First-principles data

Formula, Symmetry, System, Functional, Remark, Result
CaSr2Ba8, P-1, "neutral barium-site vacancy (next to 7 Ba and 1 Sr), vs. pure elements, 33 atoms/cell", DFT-PBEsol, -, formation energy 0.90 eV
Co2Ti5, P-1, "scandium-on-titanium substitution (12-fold site), sublattice concentration 1/20", r2SCAN+SOC, -, density of states within about 0.4 eV of the Fermi level 0.919 states/eV per atom
BiCdBaF(100) slab, P4/nmm, film thickness 6.9 Å, DFT-PBEsol, -, electron affinity 2.74 eV
SnPbSSe(11-20) slab, R3m, film thickness 8.4 Å, DFT-HSE06, "doubtful: the cells may differ in a second way, such as a distortion that only some of them made, so their differences needn't come from the stated change", ionization energy 4.65 eV